{"compound": "a-InGaZnO4 cooled at a rate of 3 × 10¹² K/s", "system": "Ga atom (bonded to 4 O; 2.54 Å from the defect) at interstitial H (charge +1; as a hydroxyl; nearest metals Ga at 2.5 Å, Ga at 2.5 Å, In at 2.7 Å, In at 2.7 Å and In at 3.0 Å)", "method": "r²SCAN", "remark": "such values missed their lab check; a learned potential made the glass", "⁷¹Ga quadrupolar coupling constant C_Q [MHz]": 21.5, "EFG tensor asymmetry": 0.73}